DFT results

Compound, Symmetry, Case, Method, Rigidity modulus [GPa], E-modulus [GPa]
IrRu2O6, P4_2/mnm, -, DFT (PBE), 100, 267
NaCa4B3O9, Ama2, -, r2SCAN meta-GGA, 45, 115
Heusler InAu2Gd, -, -, r2SCAN meta-GGA, 20.7, 58
NiTa2O6, P42/mnm, -, r2SCAN meta-GGA, 94, 246
Hf2Ti2Ag3, I4/mmm, no spin, r2SCAN meta-GGA, 51, 135
InAuY2, P4/mmm, -, DFT (PBE), 31, 81
Lu4HfTl3, I4/mcm, -, r2SCAN meta-GGA, 37, 94
Cu2Ni, Immm, -, r2SCAN meta-GGA, 70, 186